amorphous Al2O3 between TaN(001) electrodes, mean line of the regular N atoms inside the electrode in a stack by PBEsol on r2SCAN geometries (remark: one small model of the interface; the stack has a lower, rebuilt form) → spread (standard deviation) of initial-state 1s core-level shifts among nitrogen atoms 0.20 eV
gaseous PtH(SiHCl2)Cl2(CO) by ωB97X-D3(BJ) (remark: a species has a lower, rearranged form) → dipole moment 4.38 D
bare Ru(0001) surface, C atom (bonded to 2 H, C and Ru; one of 2 alike) of intact adsorbed tricarbonyl(2,3-dimethylbutadiene)ruthenium, surface concentration Γ = 0.99 nm⁻² by r2SCAN ΔSCF on r2SCAN+rVV10 geometries (remark: its lab check passed, but had no case like this; at best metastable, as a reacted form is lower; a charge-transfer final state, so the main line may lie higher) → C 1s core-electron binding energy (CEBE) from E_F on a scale anchored to one measured line 283.68 eV
La,Ge-codoped t-Hf0.5Zr0.5O2 (P42/nmc) with 6.25% La and 3.12% Ge on the cation sublattice and 1.56% of O sites vacant for charge compensation, zero pressure, one Zr15Hf14La2GeO63 SQS by LDA (remark: the same calculation in r2SCAN+rVV10 missed its lab check) → mean strain-clamped static permittivity, electronic plus ionic 35.1, minimum principal value of the static relative permittivity tensor at fixed strain 23.6, intermediate principal clamped static permittivity ε^S 39.2, highest principal static relative permittivity at constant strain 42.5